Calculated properties

crystal & system & theory & remark & mean Cl-Ag ICOHP (added Cl bonded to 5 Ag, with at least one of those over 0.6 Å above it) [eV] & mean Cl-Ag bond order ICOBI (added Cl bonded to 5 Ag, with at least one of those over 0.6 Å above it) \\
\hline
initially clean Ag(100) after adsorption of 18.1 Cl atoms per nm² & cell area 1.33 nm² & r2SCAN+rVV10 & a rebuilt layer, which a real surface needn't reach; from a provisional projection & -0.70 & 0.11 \\